We ran LAK on B2 MgAg (Pm-3m, no. 221) (at the r2SCAN equilibrium geometry) and found that its ρ₀λ product (constant mean free path approximation) is 9.23 ×10⁻¹⁶ Ω m².
When tetragonal yttrium disilicide (at the r2SCAN equilibrium geometry) is calculated with LAK, the ρλ along the a axis at constant λ is 14.3 ×10⁻¹⁶ Ω m², the c-axis ρ₀λ figure of merit in the constant-mean-free-path approximation is 10.2 ×10⁻¹⁶ Ω m² and the ρ×λ figure of merit (constant mean free path, from the isotropic average of the conductivity tensor) is 12.6 ×10⁻¹⁶ Ω m².
When CrB-type niobium monoboride (at the r2SCAN equilibrium geometry, lattice constants ordered c < a < b) is calculated with r2SCAN+SOC, the ρλ along the a axis at constant λ is 19.3 ×10⁻¹⁶ Ω m², the ρλ along the b axis at constant λ is 13.2 ×10⁻¹⁶ Ω m², the c-axis ρ₀λ figure of merit in the constant-mean-free-path approximation is 12.8 ×10⁻¹⁶ Ω m² and the ρ×λ figure of merit (constant mean free path, from the isotropic average of the conductivity tensor) is 14.6 ×10⁻¹⁶ Ω m².
When cubic Laves phase YRh₂ (at the r2SCAN equilibrium geometry) is calculated with HSE06 hybrid DFT, the ρ₀λ product (constant mean free path approximation) is 15.8 ×10⁻¹⁶ Ω m².
We ran r2SCAN+SOC on A15 Zr3Au (Pm-3n) (r2SCAN structure) and found that its ρ₀λ product (constant mean free path approximation) is 14.4 ×10⁻¹⁶ Ω m².
When the Sc-Zn compound ScZn₁₂ (I4/mmm, no. 139) (at the r2SCAN equilibrium geometry) is calculated with LAK, the ρλ along the a axis at constant λ is 20.5 ×10⁻¹⁶ Ω m², the c-axis ρ₀λ figure of merit in the constant-mean-free-path approximation is 10.8 ×10⁻¹⁶ Ω m² and the ρ×λ figure of merit (constant mean free path, from the isotropic average of the conductivity tensor) is 15.7 ×10⁻¹⁶ Ω m².
When the Y-Sn compound YSn₂ (Cmcm, no. 63) (at the r2SCAN equilibrium geometry, lattice constants ordered c < a < b) is calculated with DFT (PBEsol), the ρλ along the a axis at constant λ is 17.2 ×10⁻¹⁶ Ω m², the ρλ along the b axis at constant λ is 21.2 ×10⁻¹⁶ Ω m², the c-axis ρ₀λ figure of merit in the constant-mean-free-path approximation is 12.1 ×10⁻¹⁶ Ω m² and the ρ×λ figure of merit (constant mean free path, from the isotropic average of the conductivity tensor) is 16.0 ×10⁻¹⁶ Ω m².
When NiGa5 (I4/mcm) (r2SCAN structure) is calculated with LAK, the ρλ along the a axis at constant λ is 29.8 ×10⁻¹⁶ Ω m², the c-axis ρ₀λ figure of merit in the constant-mean-free-path approximation is 11.6 ×10⁻¹⁶ Ω m² and the ρ×λ figure of merit (constant mean free path, from the isotropic average of the conductivity tensor) is 19.6 ×10⁻¹⁶ Ω m².